Formula, Space group, System, Method, Remark, Result
CdCl2, -, "sheet, +1.6% biaxial strain in its plane", PBEsol, -, mean nearest-neighbour distance 2.642 Å; z_max − z_min of the atomic positions 2.810 Å; distance from chlorine to the closest atom in its first coordination shell 2.642 Å; longest Cl–X distance (X = first-shell neighbor) 2.642 Å
Mo2Si5C7, R3m, "+3% biaxial strain in the (0001) plane, other dimensions held", PBEsol, -, mean nearest-neighbour distance 1.942 Å; distance from silicon to the closest atom in its first coordination shell 1.910 Å; longest Si–X distance (X = first-shell neighbor) 1.940 Å
CuCdS2, "P-4m2, #115", using the CuZnS2 cell parameters, PBE, -, mean nearest-neighbour distance 2.261 Å; average distance from the Cd site to its 4 nearest neighbors 2.432 Å
SnGa2O4, "Ama2, #40", +6.75% [001]/[100] shear strain, PBEsol, -, mean nearest-neighbour distance 1.885 Å; distance from tin to the closest atom in its first coordination shell 2.133 Å; longest Sn–X distance (X = first-shell neighbor) 2.257 Å
InTaCl8, "P2, #3", using the LuTaCl8 cell parameters, PBE+D3(BJ), -, mean nearest-neighbour distance 2.357 Å; average distance from the In site to its 6 nearest neighbors 2.672 Å
LuYO3, "P3m1, #156", "(0001) plane strained biaxially by +2%, remaining dimensions unchanged", PBEsol, -, mean nearest-neighbour distance 2.253 Å; distance from lutetium to the closest atom in its first coordination shell 2.168 Å
ScTeI, -, freestanding sheet, PBEsol, -, mean nearest-neighbour distance 2.872 Å; z_max − z_min of the atomic positions 3.428 Å; a-axis length 4.054 Å; average distance from the Sc site to its 6 nearest neighbors 2.904 Å
IrRh2Co3, "Cm, #8", +4.5% [010]/[001] shear strain, PBEsol, -, mean nearest-neighbour distance 2.499 Å; distance from iridium to the closest atom in its first coordination shell 2.503 Å; longest Ir–X distance (X = first-shell neighbor) 2.679 Å
Y2Ga3Al2N7, "R3m, #160", using the Y2Sc3Al2N7 cell parameters, PBEsol, -, mean nearest-neighbour distance 2.208 Å; average distance from the Ga site to its 6 nearest neighbors 2.211 Å
LuYIn4Ga2, "Pmm2, #25", "(001) plane strained biaxially by +3%, remaining dimensions unchanged", PBEsol, -, mean nearest-neighbour distance 3.137 Å; distance from yttrium to the closest atom in its first coordination shell 3.117 Å; longest Y–X distance (X = first-shell neighbor) 3.236 Å
MgAl, "R-3m, #166", "uniaxially strained by -3% along [1-100], zero transverse strain", PBEsol, -, mean nearest-neighbour distance 2.941 Å; distance from magnesium to the closest atom in its first coordination shell 2.941 Å; longest Mg–X distance (X = first-shell neighbor) 3.035 Å
NaMnH3, "Pm-3m, #221", "(111) plane strained biaxially by +1.5%, remaining dimensions unchanged", PBEsol, not the ground state, mean nearest-neighbour distance 2.017 Å; distance from hydrogen to the closest atom in its first coordination shell 1.865 Å; longest H–X distance (X = first-shell neighbor) 1.865 Å
GeSiO4, Pmn21, +4.5% shear strain between [001] and [100], PBEsol, -, mean nearest-neighbour distance 1.797 Å; distance from silicon to the closest atom in its first coordination shell 1.767 Å; longest Si–X distance (X = first-shell neighbor) 1.844 Å
ZrTi7Si8, "Pmmm, #47", "uniaxially strained by +2% along [100], zero transverse strain", PBEsol, -, mean nearest-neighbour distance 2.615 Å; distance from silicon to the closest atom in its first coordination shell 2.580 Å; longest Si–X distance (X = first-shell neighbor) 2.879 Å
TiCoGe, "P-62m, #189", "(0001) plane strained biaxially by +1.6%, remaining dimensions unchanged", PBEsol, -, mean nearest-neighbour distance 2.465 Å; distance from titanium to the closest atom in its first coordination shell 2.614 Å; longest Ti–X distance (X = first-shell neighbor) 3.182 Å
monoclinic GaAlO3, -, +4.5% [001]/[010] shear strain, LDA, -, mean nearest-neighbour distance 1.832 Å; distance from aluminum to the closest atom in its first coordination shell 1.840 Å; longest Al–X distance (X = first-shell neighbor) 2.027 Å